According to PBEsol, a (010) slab of YPt<sub>2</sub>In (space group P2<sub>1</sub>/m) (10.9 Å film) has a specific surface energy of 1.47 J/m².